First-principles data

compound, system, method, smallest-magnitude principal value of the ¹³C hyperfine tensor [MHz], ¹³C hyperfine principal value A2 (intermediate in magnitude) [MHz], ¹³C hyperfine principal value Azz (largest in magnitude) [MHz], core contribution to A_iso(¹³C) [MHz]
4H-silicon carbide, "S atom occupying a C lattice site next to a vanadium atom occupying a Si lattice site, 4H polytype, charge +1, spin 1, on the quasi-cubic site of C and the quasi-cubic site of Si, about C3v symmetry, nucleus: C with 4 Si at 1.87 to 1.89 Å, 4.05 Å from the atom with the most spin, mean of 6 alike", HSE06, 2.33, 2.47, 3.86, -0.24